crystal  case  theory  remark  result
underdense amorphous InGaZnO4 of density 5.53 g/cm³  24 Ga atoms, defect-free, quenched sample 6  r2SCAN  such values missed their lab check; a learned potential made the glass  mean size of the quadrupole coupling C_Q of ⁷¹Ga (over all) 16.4 MHz; mean size of the quadrupole coupling C_Q of ⁷¹Ga (over the 21 bonded to 4 O) 16.6 MHz; mean size of the quadrupole coupling C_Q of ⁷¹Ga (over the 3 bonded to 5 O) 15.1 MHz
amorphous multicomponent oxide with In, Ga and Zn cations in a mole ratio of 3:1:2  12 Ga atoms, defect-free, quenched sample 7  r2SCAN  such values missed their lab check; a learned potential made the glass  mean size of the quadrupole coupling C_Q of ⁷¹Ga (over all) 14.8 MHz; mean size of the quadrupole coupling C_Q of ⁷¹Ga (over the 9 bonded to 4 O) 14.4 MHz; mean size of the quadrupole coupling C_Q of ⁷¹Ga (over the 3 bonded to 5 O) 15.9 MHz
amorphous multicomponent oxide with In, Ga and Zn cations in a mole ratio of 2:1:1  18 Ga atoms, defect-free, quenched sample 5  HSE06 on r2SCAN geometries  such values missed their lab check; a learned potential made the glass  mean size of the quadrupole coupling C_Q of ⁷¹Ga (over all) 16.6 MHz; mean size of the quadrupole coupling C_Q of ⁷¹Ga (over the 17 bonded to 4 O) 16.9 MHz
amorphous multicomponent oxide with In, Ga and Zn cations in a mole ratio of 2:1:3  12 Ga atoms, defect-free, quenched sample 1  r2SCAN with semicore states  such values missed their lab check; a learned potential made the glass  mean size of the quadrupole coupling C_Q of ⁷¹Ga (over all) 16.4 MHz; mean size of the quadrupole coupling C_Q of ⁷¹Ga (over the 6 bonded to 4 O) 14.7 MHz; mean size of the quadrupole coupling C_Q of ⁷¹Ga (over the 6 bonded to 5 O) 18.1 MHz
amorphous In-Ga-Zn oxide (In:Ga:Zn = 2:2:1)  28 Ga atoms, defect-free, quenched sample 2  HSE06 on r2SCAN geometries  such values missed their lab check; a learned potential made the glass  mean size of the quadrupole coupling C_Q of ⁷¹Ga (over all) 16.4 MHz; mean size of the quadrupole coupling C_Q of ⁷¹Ga (over the 21 bonded to 4 O) 17.3 MHz; mean size of the quadrupole coupling C_Q of ⁷¹Ga (over the 7 bonded to 5 O) 13.6 MHz
amorphous In-Ga-Zn oxide (In:Ga:Zn = 10:1:1)  6 Ga atoms, defect-free, quenched sample 2  r2SCAN with semicore states  such values missed their lab check; a learned potential made the glass  mean size of the quadrupole coupling C_Q of ⁷¹Ga (over all) 14.5 MHz; mean size of the quadrupole coupling C_Q of ⁷¹Ga (over the 3 bonded to 4 O) 15.0 MHz; mean size of the quadrupole coupling C_Q of ⁷¹Ga (over the 3 bonded to 5 O) 14.0 MHz
amorphous multicomponent oxide with In, Ga and Zn cations in a mole ratio of 1:2:1  36 Ga atoms, defect-free, quenched sample 4  LAK on r2SCAN geometries  such values missed their lab check; a learned potential made the glass  mean size of the quadrupole coupling C_Q of ⁷¹Ga (over all) 16.1 MHz; mean size of the quadrupole coupling C_Q of ⁷¹Ga (over the 25 bonded to 4 O) 16.1 MHz; mean size of the quadrupole coupling C_Q of ⁷¹Ga (over the 11 bonded to 5 O) 16.0 MHz
amorphous InGaO_x (In/Ga = 3/1)  18 Ga atoms, defect-free, quenched sample 2  r2SCAN with semicore states  such values missed their lab check; a learned potential made the glass  mean size of the quadrupole coupling C_Q of ⁷¹Ga (over all) 16.7 MHz; mean size of the quadrupole coupling C_Q of ⁷¹Ga (over the 12 bonded to 4 O) 17.8 MHz; mean size of the quadrupole coupling C_Q of ⁷¹Ga (over the 6 bonded to 5 O) 14.5 MHz
amorphous multicomponent oxide with In, Ga and Zn cations in a mole ratio of 1:3:2  36 Ga atoms, defect-free, quenched sample 1  r2SCAN  such values missed their lab check; a learned potential made the glass  mean size of the quadrupole coupling C_Q of ⁷¹Ga (over all) 16.8 MHz; mean size of the quadrupole coupling C_Q of ⁷¹Ga (over the 28 bonded to 4 O) 17.2 MHz; mean size of the quadrupole coupling C_Q of ⁷¹Ga (over the 7 bonded to 5 O) 14.9 MHz
amorphous multicomponent oxide with In, Ga and Zn cations in a mole ratio of 3:1:1  14 Ga atoms, defect-free, quenched sample 3  LAK on r2SCAN geometries  such values missed their lab check; a learned potential made the glass  mean size of the quadrupole coupling C_Q of ⁷¹Ga (over all) 16.8 MHz; mean size of the quadrupole coupling C_Q of ⁷¹Ga (over the 12 bonded to 4 O) 17.3 MHz
amorphous multicomponent oxide with In, Ga and Zn cations in a mole ratio of 2:3:1  36 Ga atoms, defect-free, quenched sample 1  LAK on r2SCAN geometries  such values missed their lab check; a learned potential made the glass  mean size of the quadrupole coupling C_Q of ⁷¹Ga (over all) 16.1 MHz; mean size of the quadrupole coupling C_Q of ⁷¹Ga (over the 27 bonded to 4 O) 16.4 MHz; mean size of the quadrupole coupling C_Q of ⁷¹Ga (over the 9 bonded to 5 O) 15.4 MHz
amorphous InGaO_x (In/Ga = 1/2)  48 Ga atoms, defect-free, quenched sample 1  HSE06 on r2SCAN geometries  such values missed their lab check; a learned potential made the glass  mean size of the quadrupole coupling C_Q of ⁷¹Ga (over all) 17.9 MHz; mean size of the quadrupole coupling C_Q of ⁷¹Ga (over the 18 bonded to 4 O) 16.6 MHz; mean size of the quadrupole coupling C_Q of ⁷¹Ga (over the 27 bonded to 5 O) 18.0 MHz; mean size of the quadrupole coupling C_Q of ⁷¹Ga (over the 3 bonded to 6 O) 24.0 MHz
amorphous multicomponent oxide with In, Ga and Zn cations in a mole ratio of 1:1:2  18 Ga atoms, defect-free, quenched sample 3  r2SCAN  such values missed their lab check; a learned potential made the glass  mean size of the quadrupole coupling C_Q of ⁷¹Ga (over all) 16.9 MHz; mean size of the quadrupole coupling C_Q of ⁷¹Ga (over the 13 bonded to 4 O) 15.2 MHz; mean size of the quadrupole coupling C_Q of ⁷¹Ga (over the 5 bonded to 5 O) 21.3 MHz
amorphous multicomponent oxide with In, Ga and Zn cations in a mole ratio of 2:1:2  14 Ga atoms, defect-free, quenched sample 1  LAK on r2SCAN geometries  such values missed their lab check; a learned potential made the glass  mean size of the quadrupole coupling C_Q of ⁷¹Ga (over all) 15.6 MHz; mean size of the quadrupole coupling C_Q of ⁷¹Ga (over the 9 bonded to 4 O) 14.9 MHz; mean size of the quadrupole coupling C_Q of ⁷¹Ga (over the 5 bonded to 5 O) 16.9 MHz
amorphous multicomponent oxide with In, Ga and Zn cations in a mole ratio of 4:2:3  16 Ga atoms, defect-free, quenched sample 3  LAK on r2SCAN geometries  such values missed their lab check; a learned potential made the glass  mean size of the quadrupole coupling C_Q of ⁷¹Ga (over all) 15.3 MHz; mean size of the quadrupole coupling C_Q of ⁷¹Ga (over the 12 bonded to 4 O) 15.0 MHz; mean size of the quadrupole coupling C_Q of ⁷¹Ga (over the 4 bonded to 5 O) 16.2 MHz
amorphous multicomponent oxide with In, Ga and Zn cations in a mole ratio of 5:1:3  8 Ga atoms, defect-free, quenched sample 3  r2SCAN  such values missed their lab check; a learned potential made the glass  mean size of the quadrupole coupling C_Q of ⁷¹Ga (over all) 14.3 MHz; mean size of the quadrupole coupling C_Q of ⁷¹Ga (over the 4 bonded to 4 O) 12.1 MHz; mean size of the quadrupole coupling C_Q of ⁷¹Ga (over the 4 bonded to 5 O) 16.4 MHz